ordered Mg0.4Zn0.6O (space group Cm) ((001) in-plane biaxial strain of +2.4%) was studied in r²SCAN, where its hole conductivity effective mass (directional harmonic mean) equals 0.999 mₑ, its total energy per atom referenced to zero strain equals 6.052 meV atom⁻¹ and its mean biaxial stress (tension positive) equals 3.315 GPa. Within LDA, Cu2In3Sn (space group Amm2) (at 1.5 GPa) is found to have a volume per atom of 19.4 Å³ per atom. thallium hexafluoroarsenate (space group R-3) was studied in HSE06, where its calculated min. direct gap equals 5.985 eV. SrNi2Ge2 (space group I4/mmm) (on the lattice of LaNi2Ge2) was studied in PBEsol, where its N(E) within ~0.2 eV of EF equals 0.637 states/eV per atom, its direction-averaged ωp equals 5.233 eV, its basal-plane Drude plasma energy ħω_p equals 5.246 eV, its ħω_p,c equals 5.207 eV, its orientationally averaged ρλ figure of merit equals 9.757 10⁻¹⁶ Ω m² and its in-plane ρ0 × λ (⊥ c) equals 9.167 10⁻¹⁶ Ω m².